Calculated properties

crystal; functional; Nb-N distance (new bond, first product) [Å]; BO_Mayer(Nb–N) of the new bond in product 1; charge on Nb in the first product from Hirshfeld population analysis [e]; new H–N bond length in the second product [Å]; Mayer bond index for the H-N bond formed in the second product
gas-phase protolysis Nb((CH3)3CN)(N(CH3)2)3 + (CH3)3CNH2 → Nb((CH3)3CNH)((CH3)3CN)(N(CH3)2)2 + HN(CH3)2; ωB97X-D3(BJ); 2.02; 0.88; 0.78; 1.01; 0.98